First-principles data

Compound & Case & Functional & Result \\
\hline
transition state for the gas-phase protolysis reaction SiH$_3$OCH$_3$ + H$_2$ → SiH$_4$ + CH$_3$OH & reaction path with spin multiplicity 1 & ωB97X-D3(BJ) & length of the developing hydrogen–oxygen bond 1.11 Å; BO_Mayer(H–O) of the forming bond 0.54 \\
protolytic ligand exchange Ti(CH$_3$CH(CH$_3$)O)4 + CH$_3$OH → Ti(CH$_3$CH(CH$_3$)O)3(CH$_3$O) + CH$_3$CH(CH$_3$)OH in the gas phase & - & ωB97X-D3(BJ) & length of the new hydrogen–oxygen bond in the second reaction product 0.96 Å; MBO(H–O) for the new bond in the second product 0.98 \\
post-reaction adduct of the vapor-phase protonolysis Ti(CH$_3$CH(CH$_3$)O)4 + HCOOH → Ti(CH$_3$CH(CH$_3$)O)3(HCOO) + CH$_3$CH(CH$_3$)OH & spin multiplicity 1 & ωB97X-D3(BJ) & d(H–O) for the bond formed by the reaction 1.00 Å; MBO of the H–O bond that forms in the reaction 0.83 \\
the gas-phase protolysis RhCl3 + CH3CH2OH → Rh(CH3CH2O)Cl2 + HCl & - & ωB97X-D3(BJ) & reacting H-O bond distance in reactant 2 0.96 Å; Mayer's bond order for the reacting hydrogen-oxygen bond in the second-listed reactant 0.98 \\
transition state of the gas-phase protolysis Cu(hfac)(cod) + HI → Cu(cod)I + Hhfac & singlet path; Hhfac: hexafluoroacetylacetone (enol), cod: 1,5-cyclooctadiene, hfac: hexafluoroacetylacetonate & ωB97X-D3(BJ) & length of the developing hydrogen–oxygen bond 1.71 Å; BO_Mayer(H–O) of the forming bond 0.06 \\
gas-phase reaction MoO2(acac)2 + C6H5OH → MoO(OC6H5)(acac)2(OH) & second reactant: a molecular model of a phenolic hydroxyl; surface modeled: an oxidised carbon mask, or a resist; acac: acetylacetonate & ωB97X-V & H–O distance in the product (broken bond) 3.21 Å; MBO of the broken H–O bond in the product 0.00; interatomic distance R(Mo-O) of the newly created bond in the product 1.89 Å; Mayer bond order (MBO) of the newly formed Mo–O bond in the product 0.94; interatomic distance R(H-O) of the newly created bond in the product 0.97 Å; Mayer bond order (MBO) of the newly formed H–O bond in the product 0.91 \\